Calculated properties

Task: estimate the DFT (LDA) result for a (010) slab of Sr-Pd-Ni-Ga compound SrPdNiGa5 (Imm2) (slab thickness = 7.1 Å) (remark: doubtful: it includes the strain energy of another functional's geometry).
Answer: surface energy 1.34 J/m2

Q: What does HSE12s give for the (11-20) surface of ZrNbRuC (P-6m2) (6.2 Å film) (remark: doubtful: it includes the strain energy of another functional's geometry)?
A: The surface energy is 2.30 J/m2.

Q: What does DFT (PBEsol) give for a (100) slab of In5AsSb4 (Imm2) (slab thickness = 9.1 Å)?
A: The surface energy is 0.44 J/m2.

Q: What does DFT (PBEsol) give for the (100) surface of NiCu2Al (I-4m2) (9.1 Å film)?
A: The surface energy is 1.99 J/m2.

Q: What does DFT (r2SCAN) give for a (100) slab of Ca-Ru-Sn compound CaRuSn (P4/nmm) (slab thickness = 13.5 Å)?
A: The surface energy is 1.23 J/m2.

Task: estimate the AM05 result for a (11-20) slab of Co-Ni-Cu compound CoNiCu3 (R3m) (slab thickness = 6.2 Å) (remark: doubtful: it includes the strain energy of another functional's geometry).
Answer: surface energy 2.59 J/m2

Task: estimate the MACE-MPA-0 (machine-learned potential) result for a (010) slab of Pt-Pd compound Pt4Pd3 (Immm) (slab thickness = 9.8 Å).
Answer: surface energy 1.87 J/m2

Task: estimate the PET-MAD-S 1.6 (machine-learned potential) result for a (110) slab of TiNb2C2 (titanium niobium carbide) (C2/c) (slab thickness = 4.4 Å).
Answer: surface energy 3.25 J/m2

Task: estimate the PET-OMat-S (machine-learned potential) result for the (11-20) surface of GaAl4AsSb4 (R3m) (6.4 Å film).
Answer: surface energy 0.53 J/m2

Q: What does DFT (LDA) give for a (100) slab of U-Fe-Sn compound U2Fe2Sn (P4/mbm) (slab thickness = 3.6 Å) (remark: doubtful: it includes the strain energy of another functional's geometry)?
A: The surface energy is 2.02 J/m2.

Q: What does rev-vdW-DF2 give for a (11-20) slab of AuSb (gold antimonide) (R-3m) (slab thickness = 8.2 Å) (remark: doubtful: it includes the strain energy of another functional's geometry)?
A: The surface energy is 0.69 J/m2.

Task: estimate the hybrid DFT (HSE06) result for a (100) slab of Sr-Rh-Ga compound SrRh2Ga2 (I4/mmm) (slab thickness = 6.5 Å) (remark: doubtful: it includes the strain energy of another functional's geometry).
Answer: surface energy 1.38 J/m2

Task: estimate the r2SCAN+SOC result for a (100) slab of La-Ag-Sn compound La4Ag3Sn (I4/mmm) (slab thickness = 5.4 Å) (remark: doubtful: it includes the strain energy of another functional's geometry).
Answer: surface energy 0.80 J/m2

Task: estimate the SevenNet-l3i5 (machine-learned potential) result for a (100) slab of MgBeZn2O4 (magnesium beryllium zinc oxide) (I-42m) (slab thickness = 8.8 Å).
Answer: surface energy 2.46 J/m2

Q: What does DFT (PBEsol) give for a (11-20) slab of Mg2SeTe (R-3m) (slab thickness = 8.0 Å)?
A: The surface energy is 0.59 J/m2.

Task: estimate the PBEsol+U result for a (100) slab of NaCoNi2O6 (sodium cobalt nickel oxide) (C2/m) (slab thickness = 9.3 Å) (remark: doubtful: it includes the strain energy of another functional's geometry).
Answer: surface energy 1.54 J/m2

Q: What does DFT (PBEsol) give for a (110) slab of Nb-Mo-Ru compound Nb5Mo4Ru (P4/mmm) (slab thickness = 6.8 Å)?
A: The surface energy is 2.91 J/m2.

Task: estimate the DFT (r2SCAN) result for the (10-10) surface of Y6AlTe2 (P-62m) (14.2 Å film).
Answer: surface energy 0.68 J/m2

Q: What does PET-MAD-S 1.6 (machine-learned potential) give for the (101) surface of Ta2Al (I4/mcm) (9.9 Å film)?
A: The surface energy is 2.66 J/m2.

Task: estimate the PET-OMAD-S (machine-learned potential) result for a (100) slab of SrRuSi3 (strontium ruthenium silicide) (I4mm) (slab thickness = 4.2 Å).
Answer: surface energy 1.07 J/m2

Task: estimate the DFT (r2SCAN) result for a (010) slab of In4HgSe3 (indium mercury selenide) (Pmn21) (slab thickness = 8.0 Å).
Answer: surface energy 0.24 J/m2

Task: estimate the HSEsol result for the (100) surface of MnAuAg (I4mm) (6.6 Å film) (remark: doubtful: it includes the strain energy of another functional's geometry).
Answer: surface energy 1.36 J/m2

Q: What does DFT (PBEsol) give for a (101) slab of Fe-Pt-Ni compound Fe2Pt3Ni (P4/mmm) (slab thickness = 10.4 Å)?
A: The surface energy is 2.41 J/m2.

Task: estimate the DFT (r2SCAN) result for a (010) slab of Pb6Se5Te (C2/m) (slab thickness = 13.1 Å).
Answer: surface energy 0.33 J/m2